Calculated properties

strontium hafnium zirconium oxide (Sr2HfZrO6) in I4/m, tetragonal / SevenNet-l3i5 (machine-learned potential) / wavenumber of the lowest-lying optical phonon at the Brillouin zone centre (negative if imaginary) -89.35 cm^-1